According to ωB97X-D3(BJ), the gas-phase abstraction Ni(Me-amd)2 + H → Ni(CH3NC(CH2)NCH3)(Me-amd) + H2 (Me-amd: N,N'-dimethylacetamidinate) has a Hirshfeld charge on the Ni in the first product of 0.21 e, a H-H distance (new bond in the second product) of 0.76 Å and a H-H Mayer bond order (new bond in the second product) of 1.00.